First-principles data

Within ωB97M-V/SMD//B3LYP-D4, the aqueous cleavage of the Si-O bond of Si(OH)F2-OH by water (3 further explicit waters, in pure water, associative path) (remark: this method missed its lab check) is found to have an electronic energy of the first intermediate relative to the separated reactants (adduct) of -36.3 kJ/mol, an electronic energy of the second transition state relative to the separated reactants (H transfer) of -26.4 kJ/mol, an electronic energy of the second intermediate relative to the separated reactants (adduct) of -36.6 kJ/mol, an electronic energy of the third transition state relative to the separated reactants (H transfer) of -26.0 kJ/mol and an electronic energy of the third intermediate relative to the separated reactants (adduct) of -36.3 kJ/mol.